DFT results

1. interstitial H near the interface of SiO2 on Si(001) (model 2), 1.1 Å into the Si from interface 1, bonded to 2 Si at charge +1, bonded to 1 Si at charge -1: TASK (remark: one site in one model; a metastable level in HSE06; includes a wider rearrangement of the stack; the same calculation in HSE06 missed its lab check) Fermi energy relative to the Si VBM at which charge states +1 and 0 are equally stable 0.62 eV
2. O interstitial close to the Si(001)/HfO2 interface, interface 2, HfO2 against the lower (001) face of Si, 0.6 Å into the Si, bonded to 2 Si when charged +2, to 2 Si when charged 0: TASK (remark: one site in one model; a metastable level in HSE06; the same calculation in HSE06 missed its lab check) Fermi energy relative to the Si VBM at which charge states +2 and +1 are equally stable 0.97 eV